r²SCAN predicts that the (001) surface of InAl7N8 [Cm] (remark: from the mean of two faces 0.7 eV apart) has an electron affinity at the semilocal level of 2.10 eV and an ionization potential (semilocal DFT) of 5.91 eV.

r²SCAN predicts that Hf7SnO16 [P1] has a magnetic moment of 0.00 μ_B/atom.

r²SCAN gives the (110) LiCuMnO4 surface [Imma] (remark: on (110), with the saddle 0.47 eV below the gas) a kinetic barrier to dissociative adsorption of NH3 gas with the r2SCAN meta-GGA of 0.00 eV.

When InN (P63mc) is measured, the band gap is 0.7 eV (approximate). When InN (wurtzite, P63mc) is measured, the density is 6.88 g/cm³ (300 K). HSE06 predicts that B1 InN has a calculated minimum direct band gap of 1.95 eV, a density ρ of 8.58 g/cc and a formation energy with respect to competing phases of 281 meV/atom.

the study of doping limits (r2SCAN, against HSE06's band edges) gives vacancy-ordered double perovskite Cs2SnBr6 an upper limit of the Fermi level under n-type doping, measured down from the CBM of -0.71 eV, a lowest Fermi level attainable by p-type doping, referenced to the VBM of 0.40 eV and a lower of the two doping limits, each measured into the gap from its band edge of -0.71 eV.

HSEsol predicts that Y7ZnIn8Te16 [Cm] has a magnetic moment of 0.00 μ_B/atom.

r²SCAN gives Ti4C3N [Pm-3m] a compression modulus of 274 GPa.

r²SCAN gives TbAg8Al4 [I4/mmm] a shear modulus of 37 GPa and a Young modulus of 98 GPa.

r2SCAN+rVV10 gives Nb2PdSn [Fm-3m] an atomic volume of 17.9 A^3/atom.

the study of a defect (r2SCAN+rVV10, against HSE06's band edges) predicts that interstitial Cl in Bi4As2S3 [P-3m1] has a defect formation energy for a midgap Fermi level, minimized over the allowed atomic chemical potentials of -0.27 eV and an interstitial E_f at EF = Eg/2 (elemental chemical potential) of -1.97 eV.

r2SCAN+rVV10 gives Hg8Cd15PdSe16S8 [P1] a largest atom-resolved magnetic moment of 0.82 μB, a magnetization of 0.00 T and a FM stabilisation energy against the most favourable competing order of -6 meV per magnetic atom.

r²SCAN predicts that Ir5Sn7 [I4mm] has a density ρ of 12.44 g/cc, a formation energy with respect to competing phases of 3 meV/atom, a cohesion energy of 5.14 eV/atom and a density of states at the Fermi level of 0.35 per eV per atom.